First-principles data

compound, case, method, Bader charge of Zr (one atom 3.0 Å from the defect's centre) [e], Bader charge of O (mean over 2 atoms 3.2 Å from the defect's centre) [e], Bader charge of O (one atom 3.3 Å from the defect's centre) [e], Bader charge of Zr (one atom 3.3 Å from the defect's centre) [e], "Bader charge of O (mean over 2 atoms 3.4 Å from the defect's centre, the lower in value of 2 sorts there) [e]", "Bader charge of O (one atom 3.4 Å from the defect's centre, the higher in value of 2 sorts there) [e]"
baddeleyite (ZrO₂), "N_O–Ti_Zr, +3 charge state, on the oxygen site with 3 zirconium neighbors between 2.05 and 2.16 Å", r2SCAN, 2.64, -1.31, -1.33, 2.65, -1.33, -1.29